With r²SCAN, we obtain for monoclinic CaYGaGeO₆ (Pm, monoclinic) a theoretical density of 5.69 g/cc, an energy relative to competing phases of 65 meV per atom and an E_coh of 5.74 eV/atom.